Computed values

B4Nb5Ru10Ti in P4/m, tetragonal; r²SCAN; B quadrupolar coupling constant CQ (absolute value): 0.103 MHz; B NQR frequency ν_NQR (highest line): 0.059 MHz
AgKPaTe3 in Cmcm, orthorhombic; r2SCAN+rVV10; CBM effective mass: 5.70 m₀
Mg4Rh2Y in P42/mnm, tetragonal; r²SCAN; Y 4d orbital occupancy per atom: 2.1; barycentre of the filled part of the Y 4d band referenced to the Fermi energy: -2.17 eV; Rh 4d orbital occupancy per atom: 8.9; barycentre of the filled part of the Rh 4d band referenced to the Fermi energy: -2.10 eV
SnTe2 in P63mc, hexagonal, Mössbauer signal from 119Sn nuclei; r2SCAN+rVV10; isomer shift (IS) at the Sn site relative to CaSnO3 or SnO2: 1.91 mm/s; ΔEQ(Sn): -0.07 mm/s; electric field gradient (EFG) Vzz at tin nuclei: 0.87 ×10²¹ V/m²; Sn-site field-gradient asymmetry parameter: 0.00
AsSn4Te3 in P4/mmm, tetragonal; r2SCAN+rVV10; density of states at the Fermi level: 0.39 per eV per atom
Rh3RuSi4Sr2 in P-4m2, tetragonal; r²SCAN; E_f: -0.93 eV/atom
CaRhAl4 in Pmma; r²SCAN; computed band-gap energy: 0.00 eV
Ni4Sc3Ti in P4/mmm, tetragonal; r²SCAN; cell volume per atom: 15.1 Å³ per atom